First-principles data

polar orthorhombic Hf0.5Zr0.5O2 (space group 29) with cation-site Sc at 6.25% and compensating O vacancies on 1.56% of the O sublattice, (001) film, in-plane biaxial strain -1%, a single quasi-random Hf15Zr15Sc2O63 configuration | r2SCAN+rVV10 | mean Bader net atomic charge on scandium: 2.11 e | mean Bader net atomic charge on hafnium: 2.72 e | mean Bader net atomic charge on zirconium: 2.69 e | mean Bader net atomic charge on oxygen: -1.35 e